Calculated properties

α-cristobalite SiO$_{2}$(101) with 2.4 trimethylsilyl-capped oxygen atoms and 2.4 OH groups per nm², band of the antisymmetric C-H stretch of CH3 bonded to Si (10 modes per cell) at the reacting site after the step O-H* + SiMe3(NMe2) → O-SiMe3* + HNMe2, 1.6 nm² cell / r2SCAN+rVV10 (remark: not checked against measurements; one of several forms of this termination; the product may have lower forms) / infrared intensity (per cell, field normal to the surface): 14 km/mol
bare Ir(111), band of the umbrella of CH3 bonded to N (mixed with the antisymmetric deformation of CH3 bonded to N; 7 modes per cell) at the reacting site after the step Ti(NMe2)4 → Ti(NMe2)3* + NMe2*, 1.0 nm² cell / DFT (PBEsol) (remark: not checked against measurements; the product may have lower forms) / infrared intensity (per cell, field normal to the surface): 2.3 km/mol
H/Si(100)-(2×1) at 1 ML coverage (one H on each dimerized Si), band of the umbrella of CH3 bonded to O (3 modes per cell) at the reacting site after the step Si-H* + Hf(OMe)4 → Si-Hf(OMe)3* + MeOH, 1.2 nm² cell / DFT (PBEsol) (remark: not checked against measurements; the product may have lower forms; rough, from few k-points) / infrared intensity (per cell, summed over both in-plane directions): 18 km/mol
β-Si$_{3}$N$_{4}$(0001) functionalized with NH$_{2}$ at 6.0/nm² and NH at 6.0/nm², band of the antisymmetric deformation of CH3 bonded to N (mixed with the antisymmetric deformation of CH3 bonded to C; 2 modes per cell) at the reacting site after the step N-Hf(NH2)(NEtMe)2* + NH3 → N-Hf(NH2)2(NEtMe)* + HNEtMe (earlier: Hf(NEtMe)4 binds at N-H and loses NEtMe as HNEtMe, then NH3 replaces the grafted group's NEtMe with NH2, releasing HNEtMe), 1.5 nm² cell / rev-vdW-DF2 (remark: not checked against measurements; the product may have lower forms) / infrared intensity (per cell, field normal to the surface): 1.6 km/mol